Computed values

DFT (PBEsol) run on cementite-type CCo3, under uniaxial strain of -3.6% in the [100] direction, other dimensions fixed finished: net spin moment = 0.66 μB per atom
DFT-LDA run on orthorhombic TiAu intermetallic (space group Pmma), at 9 gigapascals finished: net spin moment = 0.12 μB per atom